Simulation summary

When monoclinic WMoC (space group P21/c) is calculated with DFT-PBE, the lowest Γ-point phonon frequency excluding acoustic modes (imaginary reported as negative) is 110.4 cm-1.

When FeNi2 (space group P2/m) is calculated with EAM (force field), the lowest Γ-point phonon frequency excluding acoustic modes (imaginary reported as negative) is 146.3 cm-1.

When trigonal Al5GaN6 (space group P31m) is calculated with DFT-PBEsol, the lowest Γ-point phonon frequency excluding acoustic modes (imaginary reported as negative) is 200.8 cm-1, the mean electronic dielectric constant ε_∞ is 4.748, the zero-frequency electronic refractive index (directional average) is 2.179 and the extraordinary minus ordinary refractive index is 0.048.

When monoclinic CaMgH4 (space group P21/m) is calculated with DFT-PBE, the lowest Γ-point phonon frequency excluding acoustic modes (imaginary reported as negative) is 106.1 cm-1.

When tetragonal ZrTiCu2 (space group P4/mmm) is calculated with MACE-MPA-0 (machine-learned potential), the lowest Γ-point phonon frequency excluding acoustic modes (imaginary reported as negative) is 95.02 cm-1.

When orthorhombic PtNiGeSi (space group Pmn21) is calculated with PET-OMat-S (machine-learned potential), the lowest Γ-point phonon frequency excluding acoustic modes (imaginary reported as negative) is 67.74 cm-1.

We ran MACE-MPA-0+D3(BJ) (machine-learned potential) on rhombohedral MnBi2Se2Te2 (space group R-3m) and found that its lowest Γ-point phonon frequency excluding acoustic modes (imaginary reported as negative) is 33.72 cm-1.

We ran PET-OMat-S (machine-learned potential) on orthorhombic ZrTi2N3 (space group Immm) and found that its lowest Γ-point phonon frequency excluding acoustic modes (imaginary reported as negative) is 161.5 cm-1.